Computed values

LiIn3Al2As4Te2 (#115) by r²SCAN+rVV10 -> formation energy per atom -0.54 eV per atom
TbIrSe3 (Pnma) by r²SCAN+rVV10 -> formation energy per atom -1.15 eV per atom
K3Co12Sn2As34 (#12) by r2SCAN meta-GGA -> formation energy per atom -0.29 eV per atom
Ti3C (P-6m2) by r2SCAN meta-GGA -> formation energy per atom -0.52 eV per atom
TaCoAs (#62) by r2SCAN meta-GGA -> formation energy per atom -0.37 eV per atom
Ni5OF8 (#2) by r²SCAN+U -> formation energy per atom -2.09 eV per atom
Ge4TeSe3 (#31) by r²SCAN+rVV10 -> formation energy per atom -0.13 eV per atom
MgIn10Se10S6 (R3m) by r²SCAN+rVV10 -> formation energy per atom -0.76 eV per atom
ZnSc2Ga2O7 (#156) by r2SCAN meta-GGA -> formation energy per atom -2.74 eV per atom
Ca15Zn4BeO20 (#1) by r²SCANh -> formation energy per atom -2.80 eV per atom
Ba3HfTi2N6 (#64) by r2SCAN meta-GGA -> formation energy per atom -1.47 eV per atom
kyanite (Al2SiO5) (#2) by r2SCAN meta-GGA -> formation energy per atom -3.21 eV per atom; vs measured: formation enthalpy = -617.4 kcal/mol (disthene (kyanite), 298 K)
Bi16O25 (#1) by r2SCAN meta-GGA -> formation energy per atom -1.24 eV per atom
KMg7Zn15GaN16 (#156) by r²SCANh -> formation energy per atom -0.28 eV per atom
RbSeS (#15) by r²SCAN+rVV10 -> formation energy per atom -0.77 eV per atom
Tl8Al4Si2Te3Se11 (#1) by r²SCAN+rVV10 -> formation energy per atom -0.64 eV per atom
Ti4NiGa10Ge (#139) by r2SCAN meta-GGA -> formation energy per atom -0.38 eV per atom
Ca5Y2O7 (#139) by r2SCAN meta-GGA -> formation energy per atom -3.16 eV per atom
Lu3ScO6 (#148) by HSE06 hybrid DFT -> formation energy per atom -3.69 eV per atom
Mn8Ir9Au5Al4 (#123) by r2SCAN meta-GGA -> formation energy per atom -0.57 eV per atom
Mg6CdBi (P-6m2) by GGA-PBEsol -> formation energy per atom -0.01 eV per atom
VO2 (#129) by r2SCAN meta-GGA -> formation energy per atom -2.50 eV per atom; vs measured: VO2 (monoclinic, P21/c): formation enthalpy = -713.8 kJ/mol (298 K)
Mg8TiHg6Zn (#25) by r2SCAN meta-GGA -> formation energy per atom -0.15 eV per atom
NaCl-type ScBi by r²SCAN+rVV10 -> formation energy per atom -0.86 eV per atom
Bi2Si2O7 (#12) by r2SCAN meta-GGA -> formation energy per atom -2.24 eV per atom
Ta2Si3As (#63) by r2SCAN meta-GGA -> formation energy per atom -0.40 eV per atom
CaMgTe2 (#166) by r²SCAN+rVV10 -> formation energy per atom -1.44 eV per atom
AgPO3 (#15) by r2SCAN meta-GGA -> formation energy per atom -1.68 eV per atom
Sc3RuBr4 (#62) by r²SCAN+rVV10 -> formation energy per atom -1.46 eV per atom
Ti2Al2N (#164) by r2SCAN meta-GGA -> formation energy per atom -0.97 eV per atom
Li4Mg5Ta2O12 (#22) by r2SCAN meta-GGA -> formation energy per atom -2.81 eV per atom
MgSeO4·2H2O (#220) by r2SCAN meta-GGA -> formation energy per atom -1.28 eV per atom